DFT results

Compound & Space group & System & Method & Remark & Result \\
\hline
Ba$_3$Mn$_2$O$_8$ & R$\bar{3}$m & +0.5% axial strain in the [0001] direction & DFT (PBEsol) & - & largest spin moment on one atom 1.574 μB; energy relative to the unstrained cell 0.110 meV/atom; uniaxial stress, positive in tension 0.584 GPa \\
Ba2TiSnO6 & P4/mmm & -2% biaxial strain in the (001) plane & DFT (PBE) & - & lattice constant a 5.678 Å; lattice constant c 4.182 Å; density 6.617 g/cm³; mean distance to the nearest neighbour 2.168 Å; shortest distance from O to its first shell of neighbours 1.952 Å; longest distance from O to its first shell of neighbours 2.091 Å \\
NbMoSe$_4$ & P$\bar{6}$m2 & (0001) in-plane biaxial strain of -1.5% & GFN1-xTB (tight binding) & doubtful: it relaxed to a cell whose proportions differ from the given one's by over 8% & calculated band gap 0.00 eV \\
ordered Sn$_{0.5}$Si$_{0.5}$ & Pmma & - & PET-OMAD-S (machine-learned potential) & - & bulk modulus 58 GPa \\
CaB6 & Pm-3m & on the lattice of BaB6 & DFT (PBEsol) & - & mean distance to the nearest neighbour 1.929 Å; mean distance from the Ca site to its 24 nearest neighbours 3.129 Å \\
MnP-type PdSn & - & (100) in-plane biaxial strain of -1% & LAK & - & density of states within about 0.2 eV of the Fermi level 0.217 states/eV per atom \\
Fe2Ni5 & C2/m & +1.5% biaxial strain in the (001) plane & MEAM (force field) & - & volume 11.5 Å³ per atom \\
ordered Na$_{0.5}$Li$_{0.5}$NbO$_3$ & R3 & (0001) in-plane biaxial strain of +3.6% & GW (G0W0 from PBE) & - & calculated smallest direct gap 4.457 eV \\